First-principles data

Zn2Sn2P2BiSb in P1 | rMS-RPBEl | energy of mixing from ZnSnPSb and ZnSnPBi in the Cc structure 1.671 meV/atom